At the RPBE level, a single Fe atom adsorbed on Co(0001) shows a shortest interatomic distance to Co at the equilibrium adsorption site (lowest in energy) of 2.32 Å, a h$_{ad}$ at the global-minimum site (zero at the clean surface's outermost atom) of 1.79 Å, a Bader partial charge at the energetically preferred site of 0.25 e, a magnitude of the Hirshfeld atomic spin population N↑ − N↓ of the adatom at the minimum-energy site of 3.24 Bohr magnetons and a hcp versus fcc hollow energy difference, hcp minus fcc of -0.080 eV.